HSE06 run on ZnHgPbSe3 (space group P3m1, #156) finished: computed E_g = 1.36 eV
MACE-MPA-0 (machine-learned potential) run on Hg2AuAg3O8 (space group P-1, #2) finished: min. optical phonon freq. at Γ (imag. as negative) = 41.09 cm-1
r2SCAN run on Ba3SiS (space group Imma, #74) finished: density = 3.866 g/cm3, mean nearest-neighbour distance = 3.117 angstrom, cell parameter a = 8.281 angstrom, lattice parameter b = 12.11 angstrom, unit-cell parameter c = 8.088 angstrom, mean distance d_avg of the 6 nearest atoms from the S site = 3.107 angstrom
PET-OMat-S (machine-learned potential) run on Ni2TiTa (space group P4/mmm, #123) finished: mean atomic volume = 14.1 Å³ per atom
r2SCAN+rVV10 run on Re4W2Nb (space group I4mm, #107) (remark: doubtful: it includes the strain energy of another functional's geometry) finished: enthalpy of formation = 0.06 eV/atom
PBEsol run on IrCr3 (space group Immm, #71) finished: DOS within ~0.2 eV of E_F = 1.112 states/eV per atom, ⟨v_F⟩ = 2.861 10⁵ m/s
PBEsol run on MgScTa (space group I4mm) finished: elastic tensor component C13 = 42.88 GPa, elastic tensor component C33 = 129.3 GPa, elastic tensor component C44 = 47.08 GPa, VRH Poisson's ratio = 0.317, polycrystalline longitudinal elastic wave velocity v_l = 4.207 km s⁻¹, isotropic aggregate V_S = 2.179 km s⁻¹
HSEsol run on Au4Ti (space group I4/m, #87), +1% (001) biaxial strain finished: computed E_g = 0.00 eV